amorphous InGaZnO4 of low density (4.75 g/cm³), O atom (bonded to 1 In, 2 Ga and 1 Zn; 2.73 Å from the defect) at interstitial H (charge -1; as H on metal; nearest metals Ga at 1.6 Å, Zn at 2.4 Å, Ga at 3.3 Å, Zn at 3.4 Å and Zn at 3.5 Å)
functional: LAK on r2SCAN geometries
remark: such values missed their lab check; a learned potential made the glass; usually not the lowest form at this charge
¹⁷O NMR quadrupolar coupling parameter C_Q: 2.36 MHz